DFT results

- O3PbV (space group P2_1/m): PBEsol shear modulus (Hill average) 33.92 GPa, Young's modulus (Hill average) 82.68 GPa, largest spin moment on one atom 0.750 μB, Poisson's ratio (Hill average) 0.219, longitudinal speed of sound in a polycrystal 3.687 km/s, transverse speed of sound in a polycrystal 2.212 km/s
- Ag3F7Mn (space group Cm): PET-OMat-S (machine-learned potential) shear modulus (Hill average) 9.12 GPa, Young's modulus (Hill average) 24.80 GPa, Poisson's ratio (Hill average) 0.359, longitudinal speed of sound in a polycrystal 2.837 km/s, transverse speed of sound in a polycrystal 1.329 km/s, elastic Debye temperature 180.8 K